{"compound": "Si,Sn co-doped antipolar orthorhombic Pbca ZrO2 with 6.25% Si and 6.25% Sn on the cation sites", "system": "fully relaxed, single Zr28Si2Sn2O64 SQS", "method": "r²SCAN+rVV10", "Si effective coordination number": 4.7, "average bond length of Si [Å]": 1.763, "Zr effective coordination number": 6.7, "average bond length of Zr [Å]": 2.144, "Sn effective coordination number": 6.7, "average bond length of Sn [Å]": 2.126}
{"compound": "CaF2", "space_group": "Fm-3m", "system": "Au on Ca's site", "method": "HSE", "remark": "spin-orbit coupling matters here, and is left out; less sure for a partly filled d or f shell; the host's gap may be too narrow", "(+1/0) defect level above the top of the valence band [eV]": 2.87, "(+1/0) defect level below the bottom of the conduction band [eV]": 6.57, "(0/−1) defect level above the top of the valence band [eV]": 4.25, "(0/−1) defect level below the bottom of the conduction band [eV]": 5.19, "(−1/−3) defect level above the top of the valence band [eV]": 7.15, "(−1/−3) defect level below the bottom of the conduction band [eV]": 2.30}
{"compound": "(In, Ta) co-doped anatase TiO2 (1 In_Ti + 1 Ta_Ti in 16 f.u.)", "system": "configuration: lowest-energy found, stress: none, space group: Pm", "method": "HSE06 on r²SCAN+rVV10 geometries", "remark": "not checked against measurements", "calculated energy gap [eV]": 3.7}
{"compound": "trimolybdenum silicide (Mo3Si)", "space_group": "No. 223", "system": "substitutional Ga impurity at the Si site, element-rich limits at μi = μi(pure element) or where a vacancy formation energy reaches zero, other compounds neglected", "method": "RPBE on r²SCAN geometries", "remark": "not checked against measurements", "Ga impurity formation energy in the Mo-rich limit, referenced to bulk Ga [eV]": -0.63, "Ga impurity formation energy in the Si-rich limit, referenced to bulk Ga [eV]": 0.60}
{"compound": "near-interfacial V_O defect with one N atom added, a-HfO2 on a-SiO2, model #2", "system": "in the amorphous HfO2, 0.3 Å away from interface 1", "method": "HSE", "remark": "one site in one model; this method missed its lab check", "isotropic hyperfine coupling constant A_iso of the 14N nucleus with the most spin density, charge state +2 [MHz]": 26.6}
{"compound": "amorphous In-Zn mixed oxide with a molar In-to-Zn ratio of 2:1", "system": "O atom (bonded to 3 In and 1 Zn at 2.02 to 2.43 Å), quenched, defect-free, sample ID 4", "method": "LAK on r²SCAN geometries", "remark": "such values missed their lab check; a learned potential made the glass", "C_Q (e²qQ/h) of ¹⁷O [MHz]": 1.69}
{"compound": "H–Ge(111) (one Ge–H bond per top-layer atom)", "system": "surface Ge atom (bonded to 3 Ge, and to Mo of the adsorbate; level with the adsorbate-free surface's top heavy atom) beside the adsorbed product of the step Ge-H* + MoO2Cl2 → Ge-MoO2Cl* + HCl, adsorption density 0.80 nm⁻²", "method": "r²SCAN on r²SCAN+rVV10 geometries", "remark": "the product may have lower forms", "ground-state partial charge on Ge from Bader analysis [e]": -0.15, "QTAIM charge of Ge in the presence of the core hole, including the hole's charge [e]": -0.47}
{"compound": "ruthenium aluminide (RuAl)", "space_group": "No. 221", "system": "free-standing [111] NW (diameter 1.56 nm), 74 atoms/cell, cell formula Al37Ru37, 300 K, I ∥ wire axis", "method": "PBEsol on rescaled r²SCAN geometries", "remark": "not checked against measurements; functionals differ widely on its moments", "conductivity ratio σ/σ_bulk assuming equal, constant relaxation times": 0.114}